wurtzite GaN (P63mc), B on Ga's site next to interstitial N, charge +1, Cs symmetry, local vibrational mode: the highest of 8, mainly a stretch of N-N | RPBE at r2SCAN's lattice | harmonic vibrational frequency 1447 cm^-1